Crystal & Space group & System & Method & ⟨d$_{NN}$⟩ [Å] & Vertical distance between the film's topmost and bottommost nuclei [Å] & Shortest interatomic contact [Å] \\
\hline
ScZrCu$_4$Ga$_2$ (11$\bar{2}$0) surface & P$\bar{6}$m2 & film thickness 6.2 Å & r2SCAN meta-GGA & 2.558 & 4.330 & 2.507 \\
Ca2Zn2SiGe & P-6m2 & (11-20) surface, 8.4 Å film & r2SCAN meta-GGA & 2.590 & 6.617 & 2.323 \\
ordered In$_{0.25}$Ga$_{0.75}$As$_{0.25}$Sb$_{0.75}$ (11$\bar{2}$0) surface & R3m & film thickness 8.6 Å & r2SCAN meta-GGA & 2.591 & 7.733 & 2.421 \\
Ni$_2$B (dinickel boride) & Pnma & (001) facet, film thickness 9.3 Å & r2SCAN meta-GGA & 2.024 & 8.091 & 1.988 \\
Nb2Fe & I4/mcm & (100) surface, 9.0 Å film & r2SCAN meta-GGA & 2.533 & 7.677 & 2.471 \\
VW$_2$Si$_6$ (010) surface & Immm & film thickness 7.8 Å & DFT (PBEsol) & 2.516 & 6.396 & 2.474 \\
HfW$_2$RuO$_8$ (010) surface & Cmm2 & film thickness 3.4 Å & r2SCAN meta-GGA & 1.910 & 2.600 & 1.869 \\
Pt$_2$Sn$_5$ (10$\bar{1}$1) surface & R$\bar{3}$m & film thickness 7.8 Å & r2SCAN meta-GGA & 2.748 & 6.818 & 2.679 \\
InSn$_3$ (11$\bar{2}$0) surface & P$\bar{6}$m2 & film thickness 9.9 Å & DFT (PBEsol) & 3.100 & 7.913 & 3.054 \\
HfAuAl (10$\bar{1}$0) surface & P$\bar{6}$2m & film thickness 5.8 Å & r2SCAN meta-GGA & 2.635 & 4.375 & 2.576 \\
Zr$_6$Fe$_7$ (10$\bar{1}$1) surface & R$\bar{3}$m & film thickness 12.7 Å & DFT (PBEsol) & 2.559 & 11.98 & 2.302 \\
TiAu$_2$Zn$_2$ (001) surface & Cmcm & film thickness 6.5 Å & r2SCAN meta-GGA & 2.652 & 5.123 & 2.593 \\
GaAlNAs & Pmn21 & (100) surface, 3.5 Å film & r2SCAN meta-GGA & 1.960 & 2.953 & 1.789 \\
RhPtCu$_4$ (110) surface & P4/mmm & film thickness 5.7 Å & r2SCAN meta-GGA & 2.490 & 3.848 & 2.423 \\
BaSiTe$_3$ (001) surface & P$\bar{1}$ & film thickness 7.9 Å & HSE06 hybrid DFT & 2.679 & 6.858 & 2.417 \\
Pb$_4$SnS$_5$ (11$\bar{2}$0) surface & R$\bar{3}$m & film thickness 6.2 Å & DFT (PBEsol) & 2.617 & 4.040 & 2.416 \\
Ga$_2$SnBi$_2$ (101) surface & I4/mmm & film thickness 11.2 Å & DFT (PBEsol) & 2.818 & 10.23 & 2.595 \\
CaAuAgIn (110) surface & F$\bar{4}$3m & film thickness 7.3 Å & r2SCAN meta-GGA & 2.875 & 5.835 & 2.818 \\
Si$_4$C (110) surface & I4$_1$/amd & film thickness 9.9 Å & r2SCAN meta-GGA & 2.057 & 9.060 & 1.922 \\
Y$_3$BiTe$_2$ (010) surface & C2/m & film thickness 13.0 Å & r2SCAN meta-GGA & 3.070 & 11.29 & 2.986 \\
Ag$_2$Se (disilver selenide) & Pnma & (010) facet, film thickness 9.6 Å & r2SCAN meta-GGA & 2.672 & 8.044 & 2.581 \\
Ba$_8$ZnGa$_2$ (110) surface & C2/m & film thickness 5.5 Å & DFT (PBEsol) & 3.352 & 5.301 & 3.267 \\
La$_2$Pd$_2$Sn (101) surface & P4/mbm & film thickness 12.2 Å & r2SCAN meta-GGA & 2.867 & 11.42 & 2.696 \\
Ag9Cu & P4/m & (101) surface, 6.8 Å film & r2SCAN meta-GGA & 2.753 & 5.907 & 2.699 \\
BaAg$_2$Zn$_2$ (100) surface & I4/mmm & film thickness 9.4 Å & r2SCAN meta-GGA & 2.756 & 7.155 & 2.496 \\
Co$_2$NiGa$_3$ (110) surface & P4/mmm & film thickness 7.9 Å & r2SCAN meta-GGA & 2.446 & 6.223 & 2.398 \\
Sc$_4$PtIn$_3$ (110) surface & P4/mmm & film thickness 4.6 Å & r2SCAN meta-GGA & 2.917 & 2.401 & 2.638 \\
rosiaite-type manganese(II) antimonate (11$\bar{2}$0) surface & - & film thickness 7.8 Å & r2SCAN meta-GGA & 1.967 & 7.077 & 1.874 \\
Ru$_2$IrCo$_4$ (11$\bar{2}$0) surface & R3m & film thickness 3.9 Å & DFT (PBEsol) & 2.356 & 2.508 & 2.229 \\
In2AlP3 & Cmc21 & (110) surface, 11.9 Å film & HSE06 hybrid DFT & 2.429 & 11.58 & 2.301 \\
Mg$_3$SnSe$_4$ (100) surface & I$\bar{4}$2m & film thickness 9.2 Å & r2SCAN meta-GGA & 2.524 & 8.849 & 2.387 \\
Hf$_3$Mn$_2$Ir (101) surface & P4/mmm & film thickness 12.0 Å & DFT (PBEsol) & 2.664 & 11.32 & 2.569 \\